DFT results

DFT-r2SCAN predicts that the (100) surface plane of Sc5CuS8 (F-43m) has a γ_surf of 0.46 J/m^2. DFT-r2SCAN gives the (001) surface plane of D022 Al3Ti a γ_surf of 1.95 J/m^2. r2SCAN+rVV10 gives the (01-12) surface plane of Sb3Te2 (R-3m) a γ_surf of 0.29 J/m^2. DFT-r2SCAN gives the (321) surface plane of Ga3PtSc4 (Im-3m) a γ_surf of 1.25 J/m^2.